formula, space group, case, functional, remark, result
Al2CoFe, P4/mmm, "substitutional Pt impurity at the Co site (Pt_Co), 1 in 8", SCAN+rVV10, doubtful, DOS within ~0.4 eV of EF 0.430 states/eV per atom; spin polarisation of the electronic states near the Fermi level -45.77 %; M_tot per cell 3.13 μ_B; maximum local spin moment 0.977 μ_B
ZrHfSc6O2, Cm, -, hybrid DFT (HSE06), -, theoretical energy band gap 0.00 eV
ReFeP, Pnma, "(010) surface, 5.6 Å film", DFT-PBEsol, -, workfunction 5.01 eV
TiNb2Mo, Fm-3m, "(110) surface, 4.5 Å film", DFT (LDA), doubtful: it includes the strain energy of another functional's geometry, surface energy per unit area 2.41 J/m^2
CoZr3Ge2, Pnma, "(001) slab, 15.6 Å film", HSE12, -, DOS within ~0.2 eV of EF 0.458 states/eV per atom
MnNa2P2O7, P-1, -, r²SCAN+rVV10, -, maximum local spin moment 4.426 μ_B
Fe2LaSi, R-3m, -, PBEsol+SOC, -, DOS within ~0.2 eV of EF 0.731 states/eV per atom; maximum local spin moment 1.541 μ_B; maximum absolute local orbital moment 0.029 μ_B
Zn2Cd3S5, -, "(100) thin film, about 8 Å thick ({110} on the underlying cubic axes)", SCAN+rVV10, -, theoretical minimum vertical band gap 2.329 eV